Calculated properties

Calculations on Lu2SbPO8 [P-42m] with DFT-PBEsol (remark: doubtful: the cell and its end members may not have kept one structure) yield an energy of mixing from LuPO4 and LuSbO4 in the P4/nbm structure of 41.89 meV/atom.